| crystal | symmetry | theory | result |
|---|---|---|---|
| MnNb2S6 | No. 12 | r2SCAN+rVV10 | mean Bader charge (Mn) 0.99 e; mean Bader charge (Nb) 1.89 e; mean Bader charge (S) -0.80 e |
| YB12H12 | No. 15 | r2SCAN | mean Bader charge (Y) 1.68 e; mean Bader charge (B) 0.49 e; mean Bader charge (H) -0.63 e |
| AuSnGeAs | No. 160 | r2SCAN+rVV10 | mean Bader charge (Au) -0.68 e; mean Bader charge (Sn) 0.69 e; mean Bader charge (Ge) 0.49 e; mean Bader charge (As) -0.50 e |
| Ti6MoIr5 | Cmmm | r2SCAN | mean Bader charge (Ti) 1.50 e; mean Bader charge (Mo) -0.56 e; mean Bader charge (Ir) -1.68 e |
| Ca2Pt6Ge | No. 12 | r2SCAN | mean Bader charge (Ca) 1.42 e; mean Bader charge (Pt) -0.58 e; mean Bader charge (Ge) 0.64 e |
| Pb2I3Cl | P-3m1 | r2SCAN+rVV10 | mean Bader charge (Pb) 1.08 e; mean Bader charge (I) -0.49 e; mean Bader charge (Cl) -0.68 e |
| PbCl2-type ThS2 | No. 62 | r2SCAN | mean Bader charge (Th) 2.39 e; mean Bader charge (S) -1.20 e |
| Ni2FeGeO6 | P1 | r2SCAN+U | mean Bader charge (Ni) 1.40 e; mean Bader charge (Fe) 1.94 e; mean Bader charge (Ge) 2.52 e; mean Bader charge (O) -1.21 e |
| La2Ni4PdP3 | No. 115 | r2SCAN | mean Bader charge (La) 1.57 e; mean Bader charge (Ni) -0.05 e; mean Bader charge (Pd) -0.46 e; mean Bader charge (P) -0.83 e |
| Ca2Pd3AgSn4 | P-4m2 | r2SCAN | mean Bader charge (Ca) 1.45 e; mean Bader charge (Pd) -0.95 e; mean Bader charge (Ag) -0.47 e; mean Bader charge (Sn) 0.11 e |
| CaPdSi | No. 62 | r2SCAN | mean Bader charge (Ca) 1.37 e; mean Bader charge (Pd) -1.09 e; mean Bader charge (Si) -0.28 e |
| Ni5ZrO4(BO3)2 | Pmc21 | r2SCAN+U | mean Bader charge (Ni) 1.33 e; mean Bader charge (Zr) 2.66 e; mean Bader charge (B) 2.41 e; mean Bader charge (O) -1.41 e |
| RbScS2 | No. 166 | r2SCAN | mean Bader charge (Rb) 0.80 e; mean Bader charge (Sc) 1.90 e; mean Bader charge (S) -1.35 e |
| V2Cr4C3P3 | C2/c | r2SCAN | mean Bader charge (V) 1.43 e; mean Bader charge (Cr) 1.18 e; mean Bader charge (C) -1.58 e; mean Bader charge (P) -0.94 e |
| Na4P3 | No. 63 | r2SCAN | mean Bader charge (Na) 0.82 e; mean Bader charge (P) -1.09 e |
| Fe(BF4)3 | No. 176 | r2SCAN+U+rVV10 | mean Bader charge (Fe) 2.23 e; mean Bader charge (B) 2.52 e; mean Bader charge (F) -0.82 e |